First-principles data

Compound	Space group	Case	Functional	Remark	Result
Sn4PSe3	I4/mmm	-	PET-MAD-S 1.6 (machine-learned potential)	-	V/N 26 Å³/atom
Au2In3Sb	P-4m2	Ga substituting for Au, 1 in 8	r²SCAN+SOC	-	mean density of states in a window of roughly ±0.4 eV centred on EF 0.347 states/eV per atom
Al5BN3As3	P3m1	C substituting for N (site 1 of 3), 1 in 12	r2SCAN meta-GGA	doubtful	substitution energy 1.1 eV
VTiCa2O6	C2/m	neutral titanium-site vacancy, simulation box of 40 atoms	GGA-PBEsol	-	mean density of states in a window of roughly ±0.4 eV centred on EF 0.001 states/eV per atom; M_tot per cell 0.000 μB; maximum local spin moment 0.000 μB